Simulation summary

* tetragonal VY2AsO8 [No. 119], neutral native oxygen interstitial, 36-atom simulation cell: DFT-r2SCAN largest displacement of a host atom 0.661 Å